Calculated properties

At the r²SCAN+rVV10 with HSE06 band edges level, GeBi2Te4 on CdI2 shows a ΔEc (GeBi2Te4 relative to CdI2) of -1.214 eV. At the r²SCAN+rVV10 with HSE06 band edges level, a BiITe/PtSe2 van der Waals heterostructure shows a ΔEc (BiITe relative to PtSe2) of -0.705 eV. At the r²SCAN+rVV10 with HSE06 band edges level, a BiClTe/WSi2N4 van der Waals heterostructure shows a ΔEc (BiClTe relative to WSi2N4) of -1.548 eV. According to r²SCAN+rVV10 with HSE06 band edges, PbI2 on PtSSe has a ΔEc (PbI2 relative to PtSSe) of -0.443 eV. At the r²SCAN+rVV10 with HSE06 band edges level, a BiBrTe/BiTeBr van der Waals heterostructure shows a ΔEc (BiBrTe relative to BiTeBr) of 1.036 eV. According to r²SCAN+rVV10 with HSE06 band edges, a BiOI/HfNI van der Waals heterostructure (remark: unreliable, as it has next to no gap) has a ΔEc (BiOI relative to HfNI) of -0.982 eV. At the r²SCAN+rVV10 with HSE06 band edges level, a HfS2/BiClTe van der Waals heterostructure shows a ΔEc (HfS2 relative to BiClTe) of -0.295 eV. At the r²SCAN+rVV10 with HSE06 band edges level, SnS2 on Bi2Se3 shows a ΔEc (SnS2 relative to Bi2Se3) of 0.592 eV. According to r²SCAN+rVV10 with HSE06 band edges, a GeH/PbI2 van der Waals heterostructure has a ΔEc (GeH relative to PbI2) of 1.150 eV. At the r²SCAN+rVV10 with HSE06 band edges level, a HfNCl/BiITe van der Waals heterostructure shows a ΔEc (HfNCl relative to BiITe) of 0.621 eV. According to r²SCAN+rVV10 with HSE06 band edges, a TeO2/BiITe van der Waals heterostructure has a ΔEc (TeO2 relative to BiITe) of 1.794 eV. At the r²SCAN+rVV10 with HSE06 band edges level, BiITe on BiI3 shows a ΔEc (BiITe relative to BiI3) of 0.015 eV.